Calculated properties

GeSi3 in P-4m2, Ge-site Pb (Pb_Ge), atomically ordered alloy / r2SCAN (remark: may be far off, from a poor partition) / lead Bader net charge at a total defect charge of 0: -0.14 e
ZnInGaO4 (zinc indium gallium oxide) in R3m, Zn-site Pb (Pb_Zn) / r2SCAN / lead Bader net charge at a total defect charge of +2: 2.08 e / lead Bader net charge at a total defect charge of +1: 1.68 e / lead Bader net charge at a total defect charge of 0: 1.38 e
4H-SiC, Si-site Pb (Pb_Si), substitutional site 2b, coordination number 4 with C ligands, mean bond length at the site 1.89 Å / r2SCAN / lead Bader net charge at a total defect charge of 0: 1.17 e